DFT results

Compound; Case; Method; Remark; Simultaneous adsorption energy of both reactant molecules (below zero when bound) [eV]; Overall reaction energy (isolated reactants to isolated products) [eV]; Reaction energy from separated reactants to separated products at the most favorable site found [eV]
(101) surface of α-cristobalite SiO2 with 4.9 chlorine atoms per square nanometer; etch step (*O)3SiCl + HF(g) + H2O(g) → (*O)2SiClF + *OH + H2O(g) (HF breaking the Si-O back bond, with H2O as the proton's relay), simulation cell of 1.63 nm²; r2SCAN+rVV10; not checked against measurements; -0.88; 0.48; -0.40